Calculated properties

ordered B2CSe0.5S0.5 in I-4 by MACE-MPA-0 (machine-learned potential) → energy of mixing ΔE_mix (reference states: B2CS and B2CSe, both in space group I-42d) 7.016 meV/atom